Calculations on an O atom (bonded to 1 In and 2 Ga; to 2 In and 2 Ga without the defect; 3.28 Å from the defect) at interstitial H (charge -1; as a hydroxyl; nearest metals Zn at 2.4 Å, Ga at 2.4 Å, Ga at 2.5 Å, In at 2.7 Å and Zn at 2.7 Å) in a-InGaZnO$_{4}$ cooled at a rate of 270 × 10¹² K/s with r2SCAN (remark: not checked against measurements; a learned potential made the glass; the structure isn't a minimum in HSE06; it may ionize in a larger cell; metals trap two of the electrons, and in HSE06 such forms are almost never as stable as charge +1; without the cell's charged background, about 0.2 eV higher per unit of positive charge; with the core hole its sign may differ) yield an initial-state O 1s binding-energy shift (relative to its element's mean in the defect-free film) of 0.17 eV and an initial-state O 1s binding-energy shift (relative to the same atom without the defect) of -0.05 eV.

With HSE06+D3(BJ)//r2SCAN+rVV10, we obtain for a 6-atom Mo cluster on α-cristobalite SiO2(101) with 4.9 NH2 per nm² (lowest form found, unreacted with the surface) (remark: the same calculation in r2SCAN+rVV10 missed its lab check; may include a change of the surface itself; rests on an intact structure that is metastable against reacting with the surface; the surface is metastable, as it has a lower form) a binding energy per atom against free atoms (positive if bound) of 2.89 eV and an energy to split into adsorbed clusters of 4 and 2 atoms of 3.98 eV.